First-principles data

ordered YTe<sub>0.5</sub>Se<sub>0.5</sub> (R3m) by r2SCAN+rVV10 => bulk modulus 76 GPa
Y2Ru3Ga4 (Fmmm) by DFT (r2SCAN) => bulk modulus 113 GPa
In1 Li1 Mg1 Mo3 O12 (P-1) by DFT (r2SCAN) => bulk modulus 66 GPa
Al1 Cu3 Te4 (I-42m) by r2SCAN+rVV10 => bulk modulus 62 GPa
Mg1 Pt4 Si3 Sr2 (P-4m2) by DFT (r2SCAN) => bulk modulus 116 GPa
Ni1 Rh6 Zn1 (C2/m) by DFT (r2SCAN) => bulk modulus 246 GPa
Ga2 S4 Te1 (I4/m) by r2SCAN+rVV10 => bulk modulus 29 GPa
Ir2 Pt1 Rh5 (I4/mmm) by DFT (r2SCAN) => bulk modulus 302 GPa
Bi1 Sc6 Se5 (C2/m) by DFT (r2SCAN) => bulk modulus 82 GPa
Ag2FeGeSe4 (Pmn21) by DFT (r2SCAN) => bulk modulus 53 GPa
Ag5 Hf1 (C2/m) by DFT (r2SCAN) => bulk modulus 112 GPa
Pt3Ag5 (R-3m) by DFT (r2SCAN) => bulk modulus 159 GPa
IO3 (P-1) by r2SCAN+rVV10 => bulk modulus 49 GPa
Al1 Mn1 Y1 (Imma) by DFT (r2SCAN) => bulk modulus 70 GPa
Al3 Ga2 Ni1 Sc3 (P-62m) by DFT (r2SCAN) => bulk modulus 105 GPa
matlockite (PbClF) (P4/nmm) by DFT (r2SCAN) => bulk modulus 54 GPa